[r²SCAN molecular dynamics] clean monoclinic HfO2(-111) surface, one impact of a neutral 5 eV F atom, incident along the normal, aimed at a point 0.1 Å from the highest Hf atom, on a line that passes 1.69 Å from O at the top and 0.10 Å from Hf 0.9 Å below the top, slab at 0 K, depths below the host's highest atom, negative above it (remark: the total energy wasn't well conserved; one trajectory, not a mean): kinetic energy (KE) of the bombarding particle after 49.2 fs = 3.62 eV, kinetic energy (KE) of the bombarding particle after 60.7 fs = 2.32 eV, kinetic energy (KE) of the bombarding particle after 74.4 fs = 1.89 eV